First-principles data

Compound, Case, Method, Remark, Mixing energy relative to isostructural GaSe and GaS sheets [meV atom⁻¹]
Ga4Se3S, sheet, WC, doubtful: it includes the strain energy of another functional's geometry, 5.384
Ga3Se2S, sheet, SCAN, doubtful: it includes the strain energy of another functional's geometry, 1.371
Ga6Se5S, sheet, PET-OMat-S (machine-learned potential), -, 2.196